[HSE06+D3(BJ)] 4H-SnS2 (space group P63mc), +1% biaxial strain in the (0001) plane: calculated smallest direct gap = 2.392 eV [experiment: unstrained SnS2 (CdI2 type, P-3m1): smallest direct gap = 2.88 eV (single crystal, forbidden direct transitions, optical absorption)]
[PET-OMat-S (machine-learned potential)] Ir10VTa (space group C2/m, no. 12): transverse speed of sound in a polycrystal = 3.078 km/s, elastic Debye temperature = 416.1 K